Calculated properties

CHCHCHCCH dissociation into CHCHCH and CHC on the Si-terminated (011) surface of IrSi (lattice axes b < a < c) by rev-vdW-DF2 (remark: not checked against measurements) → reaction energy at infinite separation of the adsorbed species 0.38 eV
diamond cubic Si, complex of the vacancy and carbon at a substitutional site, charge -1, spin 1/2, about Cs symmetry, nucleus: Si with 4 Si at 2.36 Å, 5.91 Å from the atom with the most spin, mean of 2 alike by DD-PBE0 on HSE06 geometries (remark: the isotropic part lacks core polarization) → ²⁹Si isotropic hf coupling (Axx + Ayy + Azz)/3 -11.3 MHz, ²⁹Si anisotropic hyperfine parameter b (with A∥ = a + 2b) -1.96 MHz
gas-phase dissociative ionization e⁻ + Rh(OMe)2 → Rh(OMe) + OCH3⁺ (rearranged) + 2 e⁻ by PBE0-D3(BJ)//ωB97X-D3(BJ) (remark: not checked against measurements) → 0 K thermochemical threshold energy 10.35 eV
gaseous InH(OH)2, name: hydridodihydroxoindium by ωB97X-D3(BJ) → q_Hirshfeld(In) 0.70 e, Hirshfeld net atomic charge of the lone H substituent at the central In -0.10 e, minimum Hirshfeld charge of any OH ligand -0.30 e, maximum Hirshfeld charge among the hydroxo ligands -0.29 e
a parallel bilayer of WS2 with its upper layer shifted 5/12 of the cell's long diagonal from AbA AbA stacking, at +4% biaxial strain, sites lettered from the bottom, anions in capitals, AbA BcB is at 1/3 by r2SCAN+rVV10 (remark: not checked against measurements) → total energy relative to the AbA BcB configuration 9.20 meV per unit cell, interlayer spacing d (between the facing atomic planes) 3.146 Å, electrostatic potential of the top vacuum region relative to the bottom one -41.7 mV
the reaction C2H5* → CH3* + CH2* on Ru(0001) by optB88-vdW//rev-vdW-DF2 (remark: not checked against measurements) → reaction energy at infinite separation of the adsorbed species -0.24 eV
4H-SiC(0001), with one H on each top Si atom, etch step (*C)2SiF2 + HF(g) + H2O(g) → (*C)SiF3 + *CH + H2O(g) (HF breaking the Si-C back bond, with H2O as the proton's relay; once the site has reacted with 1 HF), 0.98 nm² cell by HSE06-D3(BJ)//r2SCAN+rVV10 (remark: r2SCAN+rVV10 missed its lab check on barriers; on the hexagonally stacked one of this polytype's two terraces; other bonds change too) → reverse activation barrier with respect to the adsorbed final state 2.79 eV
perovskite cell of 8 CaTiO3 units with 7 of its titanium atoms replaced by hafnium, single SQS realization, relaxed to zero stress then held at constant strain, P-1 symmetry, a ≤ b ≤ c in the pseudocubic frame, monodomain state at 0 K by PBEsol (remark: the same calculation in r2SCAN+rVV10 missed its lab check; r2SCAN+rVV10 overestimates undoped CaTiO3's permittivity) → mean zero-frequency dielectric permittivity ε(0) 45.7, static dielectric tensor component εaa 59.5, static dielectric constant along b 38.8, static permittivity parallel to the c axis 38.7